Simulation summary

| Compound | Theory | Separation between the metal and substrate slabs [Å] |
|---|---|---|
| Pt(111)/scheelite-structured PbWO₄(101) stack | r2SCAN+rVV10 | 2.20 |
| Pb(111)/rutile-structured SnO₂(100) stack | r2SCAN+rVV10 | 2.30 |
| Al(001)/wurtzite-structured GaN(112̄0) stack | r2SCAN+rVV10 | 1.96 |
| Ga(010)/In₂O₃(110) (bixbyite type) stack | r2SCAN+rVV10 | 1.70 |
| Ag(001)/La-ended X1 oxyorthosilicate-structured La₂SiO₅(010) stack | r2SCAN+rVV10 | 2.43 |
| Au(111)/baryte-structured BaSO₄(100) stack | r2SCAN+rVV10 | 2.05 |
| Ir(111)/molybdenum disilicide-structured MoSi₂(001) stack | r2SCAN+rVV10 | 1.83 |
| Sn(100)/Sr-ended orthorhombic perovskite-structured SrZrO₃(101) stack | r2SCAN+rVV10 | 2.81 |
| Al3Sc(111) on SnO2(110) (rutile structure) | r2SCAN+rVV10 | 1.04 |
| In(101) on Ta3N5(110) (pseudobrookite structure) | r2SCAN+rVV10 | 2.25 |
| Pt(111)/spinel-structured MgGa₂O₄(001) stack | r2SCAN+rVV10 | 2.29 |
| Pb(111)/TiO2-ended cubic perovskite-structured SrTiO₃(001) stack | r2SCAN+rVV10 | 2.76 |